First-principles data

r²SCAN+rVV10 run on clean tantalum (110) surface, reaction BCl3 → BCl2* + Cl* (dissociative adsorption), 1.23 nm² simulation cell finished: Bader charge on the reacting B atom in the transition state = 0.79 e, Bader charge on the reacting Cl atom in the transition state = -0.62 e